Relaxed structures from a DFT study of C on Hf's site near the interface of amorphous HfO2 on amorphous InGaZn4O7

They can include metastable forms and reference structures, such as a clean host or a free molecule. Learned potentials proposed many of the starting structures, and made any amorphous part.

A periodic cell (CGa22Hf79In22O314Zn88, charge +1, net moment 1 μB), relaxed in HSE06:
526
Lattice="11 11 0 -11 11 0 0 0 26.5684" pbc="T T T"
O -6.587 8.634 0.041
O 4.422 8.568 0.039
O 2.974 6.414 0.545
O -0.034 7.108 0.556
O -0.057 18.124 0.553
O 2.941 17.488 0.65
In 1.527 2.546 0.81
O -4.23 9 0.902
O 6.779 8.974 0.897
O -1.281 9.495 0.916
In 1.48 13.527 0.854
O -1.272 20.523 0.875
Zn -3.673 7.133 1.127
Zn 0.141 10.812 1.054
Zn -3.642 18.112 1.102
Zn 0.167 21.812 1.063
O -4.823 5.557 1.335
Zn 2.87 8.359 1.293
O 1.881 9.97 1.327
O -4.822 16.558 1.29
O 1.25 4.495 1.395
Zn -8.121 8.402 1.361
O -9.103 10.007 1.418
Zn -5.112 12.833 1.418
Zn 5.896 12.776 1.424
O -5.821 11.011 1.478
O 5.15 10.963 1.506
O 1.302 15.487 1.461
In -3.014 10.538 1.555
In 7.985 10.51 1.569
Zn 4.407 6 1.91
Zn 4.41 17.015 1.945
O -0.114 1.616 1.985
O -0.136 12.594 2.019
Zn -7.656 11.096 2.143
Zn 3.303 11.052 2.14
Zn -0.821 7.9 2.208
Zn -0.835 18.924 2.189
O 7.826 12.432 2.283
O -3.192 12.46 2.267
O -8.355 12.897 2.444
Zn -5.45 9.217 2.488
Zn 5.545 9.159 2.478
O 2.619 12.859 2.476
O 5.383 14.233 2.575
O -5.619 14.267 2.586
O -2.115 4.114 2.708
Zn -4.093 4.359 2.722
O -2.112 15.133 2.683
Zn -4.089 15.386 2.698
Ga -1.687 2.357 2.755
O -2.574 7.238 2.794
O -6.737 7.846 2.791
O 4.214 7.825 2.766
Ga -1.703 13.373 2.759
O -2.573 18.252 2.787
Zn 1.454 5.171 3.159
Zn 1.485 16.185 3.216
O 3.435 5.457 3.579
O -3.925 9.975 3.566
O 7.039 9.953 3.566
O 3.465 16.467 3.625
Zn 0.994 1.858 3.689
O 0.104 6.492 3.674
Zn 0.979 12.859 3.732
In 3.736 14.214 3.74
O 0.115 17.494 3.66
In -7.261 14.233 3.751
O -0.726 9.155 3.935
O -0.705 20.16 3.912
O -6.978 10.557 3.979
O 3.958 10.563 4.001
In -1.975 5.695 4.143
In -1.972 16.708 4.126
O 1.723 3.549 4.403
Zn -2.786 8.659 4.414
Zn -5.188 11.233 4.418
Zn 5.754 11.216 4.388
O 1.737 14.543 4.431
O -1.02 1.859 4.483
Ga 3.662 7.12 4.475
Zn 8.218 8.697 4.466
O -1.044 12.877 4.488
Ga 3.716 18.145 4.486
O -3.93 4.878 4.638
O 2.19 8.342 4.589
O -3.929 15.871 4.622
O 2.222 19.337 4.608
Zn -0.863 10.937 4.719
Zn 10.161 10.927 4.728
Ga 0.404 7.928 4.8
Ga 0.427 18.928 4.771
O -5.981 13.071 5.038
O 5.01 13.08 5.043
O -9.692 11.306 5.054
O 1.271 11.303 5.104
Ga -8.232 10.041 5.158
Ga 2.725 10.028 5.187
Zn -4.637 14.363 5.519
Zn 6.368 14.36 5.523
O 5.037 7.41 5.642
O -2.735 7.191 5.683
O -5.935 7.42 5.68
O -2.757 18.177 5.674
Zn 1.014 4.672 5.909
O -0.99 4.945 5.876
Zn 1.001 15.643 5.935
O -0.991 15.931 5.852
Zn -1.438 3.033 6.088
Zn -4.49 6.15 6.098
O 8.869 10.364 6.067
O -2.082 10.458 6.129
Zn -1.454 14.038 6.098
Zn -4.511 17.141 6.067
O 2.294 6.047 6.364
O -4.94 10.849 6.399
O 5.994 10.842 6.373
O 2.262 17.007 6.435
Ga 1.199 1.337 6.618
O 0.063 7.933 6.596
O 0.033 18.89 6.551
Ga 1.198 12.312 6.679
O 7.772 13.395 6.717
Zn -5.636 8.996 6.791
Zn 5.34 8.975 6.758
Zn -6.304 12.27 6.777
Zn 4.684 12.316 6.786
O -3.24 13.432 6.76
O 0.457 2.972 6.902
O 3.284 9.498 6.896
O -7.634 9.575 6.861
Ga 7.681 11.485 6.91
O 0.436 13.938 6.934
O -5.651 15.523 6.909
O 5.363 15.531 6.917
Ga -3.296 11.528 7.007
In -1.553 6.558 7.34
In -1.57 17.53 7.316
Zn -0.822 20.524 7.339
Zn -0.859 9.565 7.367
O 2.873 12.124 7.417
O -8.139 12.155 7.365
Zn 3.677 5.274 7.472
Zn 3.685 16.271 7.508
O 0.06 0.285 7.621
Zn 1.966 7.613 7.586
Zn 1.874 18.527 7.639
O 0.23 11.191 7.775
O -3.383 16.497 8.021
O -3.379 5.557 8.052
O 6.332 8.321 8.356
O -4.673 8.356 8.412
Ga -8.343 10.43 8.436
Ga 2.666 10.434 8.495
O -5.723 12.992 8.489
O 5.268 13.033 8.523
In -4.435 14.643 8.455
In 6.572 14.7 8.466
Zn 0.595 3.844 8.706
O 7.695 11.232 8.718
Zn 0.661 14.859 8.725
O -0.345 16.525 8.717
O -1.613 19.354 8.733
O -0.332 5.555 8.754
O -1.627 8.372 8.755
O -3.083 11.276 8.791
O 1.41 20.068 8.76
O 2.566 4.112 8.922
O 3.533 6.864 8.874
O 1.544 9.001 8.936
O 2.626 15.117 8.944
O 3.494 17.892 8.917
Zn -7.697 13.331 9.171
Zn 3.349 13.33 9.229
Ga 0.176 0.892 9.362
Zn -6.393 8.382 9.52
Zn 4.637 8.356 9.475
Ga 0.295 11.882 9.493
O -6.898 10.241 9.648
O 4.238 10.257 9.597
Zn 5.806 11.516 9.595
In -4.289 17.433 9.622
O -0.459 2.543 9.738
In -4.25 6.508 9.687
O -9.024 11.767 9.701
In 7.725 9.316 9.776
In -3.332 9.408 9.808
O -0.273 13.553 9.826
Zn -5.49 11.671 9.904
O 2.105 11.761 9.853
O -5.671 15.87 10.088
O 5.394 15.909 10.077
In -0.096 8.861 10.255
O 10.071 10.836 10.331
In -0.065 19.909 10.284
In 3.298 5.476 10.425
Zn -2.787 12.386 10.438
Zn 8.338 12.37 10.366
O 7.387 14.107 10.421
Ga -0.759 16.871 10.444
Ga -0.727 5.861 10.487
O -0.754 10.809 10.473
O -3.684 14.134 10.467
In 3.348 16.487 10.469
O -2.556 6.073 10.941
O 6.08 7.977 10.866
O -4.965 8.058 10.923
O -2.594 17.098 10.883
O -6.832 12.93 10.961
O 0.509 18.063 11.025
O 0.498 7.081 11.135
O -4.125 11.008 11.108
O 6.996 10.987 11.096
O 4.097 13.115 11.082
Zn -5.51 14.332 11.447
Zn 5.611 14.342 11.398
O -2.096 8.861 11.481
In 3.393 11.006 11.545
In -7.917 11.13 11.528
O -2.067 19.816 11.474
Zn -0.166 2.51 11.713
Zn -2.52 4.196 11.654
O -0.505 4.468 11.726
Zn -2.629 15.278 11.691
O -0.615 15.534 11.725
O -9.442 9.668 11.812
Zn -0.243 13.613 11.78
O 1.691 9.849 11.993
Zn 2.082 18.857 12.044
O 2.352 4.591 12.098
O 3.736 6.918 12.084
O 2.314 15.638 12.094
O 3.767 17.904 12.121
Zn 2.086 8.011 12.166
Zn -1.558 10.602 12.245
Zn 9.305 10.6 12.186
O -1.928 12.591 12.3
O 9.122 12.61 12.311
O 1.226 1.39 12.387
Zn 2.752 13.697 12.401
Zn -2.725 18.343 12.543
Zn -2.678 7.386 12.566
Ga 5.211 7.968 12.575
Ga -5.868 8.076 12.636
O 4.777 9.755 12.571
O -6.407 9.925 12.637
Zn 2.573 2.737 12.738
Zn 6.404 10.819 12.943
Zn 0.633 5.51 12.968
Zn -4.636 10.845 12.975
O 1.043 12.857 12.982
Zn 0.561 16.472 13.03
O 5.211 15.043 13.202
O -5.991 14.959 13.255
O -4.451 7.092 13.44
Zn 3.587 5.355 13.48
O 6.516 6.988 13.469
Zn -10.034 10.794 13.468
O 3.786 11.952 13.495
O -2.726 4.108 13.596
O -7.336 12.315 13.61
O -2.863 15.126 13.618
Zn 3.531 16.135 13.622
Zn 1.083 10.876 13.692
O 1.401 18.188 13.727
O 1.44 7.148 13.771
O 6.58 12.638 13.803
O -0.815 21.01 13.825
O -1.407 6.61 13.895
O -0.758 9.965 13.883
O -4.408 12.623 13.895
Ga -2.691 13.294 13.885
Ga 8.319 13.267 13.885
O -1.417 17.695 13.86
Zn -4.443 5.141 13.96
Zn -4.582 16.007 14.197
O -3.8 9.634 14.298
O 7.235 9.612 14.284
Zn -0.254 19.169 14.297
Zn -0.233 8.102 14.356
O 2.993 14.234 14.384
O 2.107 3.402 14.603
Zn -6.973 10.346 14.583
Zn 4.106 10.305 14.631
O -0.017 15.309 14.618
O -6.494 8.277 14.661
Hf 4.843 13.276 14.697
O 0.169 4.429 14.806
O 4.566 8.3 14.757
O 2.208 9.751 14.918
O -8.928 10.003 14.904
Hf -6.122 13.226 14.855
Hf 1.171 13.721 14.979
O 9.304 12.502 15.226
O -1.625 12.578 15.197
C 1.271 3.961 15.339
O 3.273 5.833 15.326
Hf 2.595 18.732 15.324
Hf -1.748 5.254 15.387
Hf 2.62 7.762 15.427
Hf -2.194 10.363 15.382
Hf 8.792 10.386 15.392
Hf -1.646 16.319 15.352
O 3.088 16.815 15.449
Hf -4.421 7.905 15.513
Hf 6.564 7.915 15.523
O -3.683 5.954 15.626
O 1.023 11.892 15.612
O -3.597 17.024 15.687
O -6.044 11.469 15.924
O -5.528 15.047 15.89
O -2.467 8.376 16.084
O 4.805 11.748 16.06
O 5.098 14.814 16.078
O 0.695 18.978 16.11
O -2.89 3.755 16.198
O 0.687 7.909 16.166
O -2.449 19.444 16.167
O -2.676 14.841 16.286
O -0.576 21.109 16.525
O 1.49 4.125 16.584
O -0.693 10.006 16.632
O 7.551 11.441 16.608
O -3.365 11.496 16.589
O -7.12 13.76 16.623
O 1.87 14.347 16.8
Hf -9.596 10.22 16.895
Hf 1.36 10.317 16.883
O -5.624 6.568 16.98
O 5.389 6.59 17.001
O 5.933 9.137 17.036
Hf 3.631 4.777 17.063
O -1.221 6.053 17.133
O -8.017 8.799 17.078
O -5.018 9.057 17.067
Hf 3.404 15.683 17.149
O -1.078 17.091 17.131
O 2.943 8.819 17.196
Hf -2.187 13.122 17.245
Hf 8.686 13.095 17.26
Hf -4.401 4.749 17.404
O -9.291 12.069 17.439
Hf -4.233 15.82 17.438
Hf -0.843 8.056 17.479
Hf -0.837 19.088 17.455
Hf -5.069 11.031 17.665
Hf 5.855 11.131 17.704
O -0.839 3.54 17.887
O 2.005 11.721 18.097
O -0.682 14.554 18.112
Hf -6.496 7.914 18.169
Hf 4.534 7.993 18.176
O -0.89 1.087 18.332
O 3.044 6.317 18.314
O -0.786 12.052 18.3
O -3.66 13.92 18.362
O 7.271 13.975 18.411
O 2.999 17.287 18.356
Hf 0.81 2.502 18.471
Hf 0.966 13.329 18.517
O 4.901 15.336 18.524
O -5.93 15.395 18.511
O 0.54 20.359 18.571
O 0.395 9.389 18.652
O -3.298 5.892 18.791
O -3.189 16.983 18.78
O 2.499 3.787 18.874
O -2.214 8.672 18.923
O -6.288 9.889 18.926
O 4.755 9.929 18.982
O -3.462 11.301 19.04
O -2.107 19.763 18.961
O 7.51 11.436 19.081
Hf -1.357 5.151 19.155
O -5.863 12.466 19.155
O 5.062 12.538 19.201
O 2.366 14.84 19.19
Hf -1.336 16.169 19.225
O 0.269 6.829 19.274
O 0.308 17.862 19.359
Hf -1.61 10.627 19.58
Hf 9.338 10.736 19.65
O -5.373 7.429 19.829
O 5.691 7.489 19.815
Hf 1.896 5.664 19.935
Hf -6.768 14.19 19.941
Hf 4.22 14.254 20.093
Hf 1.874 16.683 20.12
O 0.271 4.341 20.183
Hf -3.311 7.609 20.23
Hf -3.738 13.025 20.345
Hf -3.268 18.724 20.275
O 0.759 1.833 20.36
O -2.195 3.695 20.415
Hf 1.121 8.802 20.392
O -2.293 14.702 20.412
Hf 1.088 19.77 20.383
O -8.567 10.321 20.514
Hf -6.59 10.971 20.543
O 0.69 13.018 20.515
Hf 7.286 13.1 20.454
O 2.438 10.327 20.636
Hf 4.387 11.03 20.573
O 2.758 7.548 20.671
O 0.016 15.687 20.743
O 2.743 18.569 20.698
O -1.956 12.167 20.839
O -1.908 6.39 20.928
O 9.082 12.249 20.946
O -0.08 10.37 21.046
O -1.962 17.454 20.974
O -0.099 21.326 21.033
O 3.417 4.806 21.135
O -7.605 12.661 21.149
O -5.117 14.414 21.064
O 5.917 14.534 21.101
O 3.367 12.705 21.221
O 3.537 15.967 21.238
O -2.593 9.519 21.294
O 8.352 9.599 21.304
O -4.787 11.515 21.4
O 6.184 11.562 21.43
Hf -0.696 2.854 21.471
Hf -0.916 13.78 21.55
Hf -6.306 7.4 21.683
Hf 4.746 7.445 21.651
Hf -9.354 11.7 21.844
O -6.226 9.449 21.869
O 4.762 9.482 21.882
Hf 1.61 11.756 21.88
O -4.234 7.94 22.116
O 0.006 8.029 22.058
O 6.765 8.005 22.14
O -0.008 19.011 22.087
O 1.271 5.884 22.252
O 1.405 16.934 22.357
O 5.755 5.898 22.538
Hf -0.782 16.926 22.527
Hf -4.298 9.999 22.609
O -3.216 13.529 22.628
O 1.454 3.086 22.739
O -5.331 5.927 22.696
Hf -1 6.182 22.723
Hf 6.632 10.057 22.697
O 7.619 13.499 22.706
Hf -1.018 9.868 22.847
O -0.14 1.096 22.913
Hf 9.911 9.916 22.851
O -0.162 12.143 22.949
O 1.675 14.173 22.929
Hf -4.549 15.072 22.943
O -0.821 4.15 23.011
Hf 2.711 4.52 23.017
O -9.287 9.743 23.008
Hf 6.458 15.099 23.041
O 1.558 9.723 23.06
O -0.709 14.958 23.196
Hf 2.877 15.613 23.155
O 3.626 7.385 23.332
Hf 1.611 7.662 23.416
O 3.588 18.378 23.399
O -2.854 5.5 23.509
O -2.724 16.49 23.456
Hf 1.557 18.727 23.465
O -2.679 10.817 23.574
O 8.294 10.892 23.59
O -6.498 14.504 23.555
O -2.011 8.047 23.675
O 4.571 14.476 23.656
O -8.613 12.016 23.797
O 2.368 11.958 23.824
O -2.115 19.277 23.77
Hf -3.946 7.118 24.133
Hf -3.843 18.102 24.078
O 5.716 11.595 24.245
O -5.273 11.684 24.239
O -4.826 8.975 24.446
Hf 0.497 2.367 24.502
O 0.025 6.757 24.549
O 6.111 8.911 24.472
Hf 0.499 13.45 24.518
O -0.034 17.734 24.488
Hf -3.255 12.493 24.585
Hf 7.688 12.513 24.634
O 2.439 5.698 24.693
O -0.182 20.698 24.728
Zn -1.872 4.097 24.821
O -0.276 9.712 24.802
Hf -6.912 12.908 24.838
O 2.444 16.677 24.846
Hf 4.039 12.863 24.88
O -3.878 14.545 24.921
Zn -1.902 15.134 24.869
O -1.473 2.098 25.026
Hf -9.116 10.429 25.012
O 7.175 14.579 25.018
Hf 1.83 10.402 25.055
O -1.485 13.121 25.091
O 5.643 6.097 25.18
O -5.4 6.131 25.285
O 2.142 8.373 25.263
O 2.116 19.406 25.309
Hf 3.944 7.112 25.388
O 2.352 2.98 25.482
Hf -7.114 7.138 25.468
O -0.021 4.126 25.6
O 2.374 13.926 25.575
Hf -1.127 19.131 25.645
Hf -1.124 8.119 25.699
O -0.037 15.118 25.733
O 3.669 11.01 25.773
O -7.314 11.056 25.755
O -2.83 7.109 25.916
O -2.793 18.047 25.901
O 0.839 0.902 26.037
Hf -5.415 10.218 26.032
Hf 5.571 10.17 26.043
O 0.805 11.905 26.056
Zn -5.081 15.411 26.245
Hf 1.096 5.651 26.302
O -3.696 11.403 26.281
O 7.271 11.398 26.317
Zn 5.916 15.393 26.312
O 5.088 13.604 26.388
O -5.965 13.664 26.399
Hf 1.068 16.646 26.394
